We ran B3LYP-D4/C-PCM with no outer waters on the [InF(OH)(H2O)4]⁺ cation in water (octahedral coordination, spin singlet) and found that its bond length from In to F is 2.050 Å, its bond length from In to hydroxide is 2.058 Å, its shortest bond length from In to water is 2.259 Å and its longest bond length from In to water is 2.289 Å.